{"formula": "Cd2Zn3S3Se2", "sg": "R3m", "case": "Al substituting for Cd (next to 4 S), 25% Al", "xc": "DFT-r2SCAN", "cell parameter a [angstrom]": 4.010, "lattice constant c [angstrom]": 48.94, "avg. dopant–NN distance (4 neighbors) [angstrom]": 2.363, "relative change in mean atomic volume [%]": -1.542}